Simulation summary

According to r²SCAN molecular dynamics, the recoil ejection of TiF from the surface of TiN(100) slab, bare before N was replaced by 3 F at 1.4 per nm² (kick along the outward normal to the group TiF as a whole, which has 4 Ti-N and 1 Ti-F bonds to the surface and whose Ti lies 1.79 Å below the highest atom, 0.71 nm² cell at 0 K, one trajectory after a recoil of 8.397 eV) has a net restoring force F acting on the recoiling TiF at 10.41 fs of 2.34 eV/Å, a net restoring force F acting on the recoiling TiF at 22.28 fs of 3.57 eV/Å, a net restoring force F acting on the recoiling TiF at 35.51 fs of 3.36 eV/Å, a net restoring force F acting on the recoiling TiF at 50.51 fs of 2.66 eV/Å, a net restoring force F acting on the recoiling TiF at 70.16 fs of 1.29 eV/Å and a net restoring force F acting on the recoiling TiF at 92.61 fs of 0.89 eV/Å.